Simulation summary

formula, case, method, Seebeck coefficient at 300 K (doping 1e+18 per cm³) [μV/K], Seebeck coefficient at 300 K (doping 1e+19 per cm³) [μV/K], Seebeck coefficient at 300 K (doping 1e+20 per cm³) [μV/K], Seebeck coefficient at 300 K (doping 1e+21 per cm³) [μV/K]
chalcopyrite InAgSe₂, positive charge carriers (holes), HSE06 with spin–orbit coupling, 428, 244, 118, 49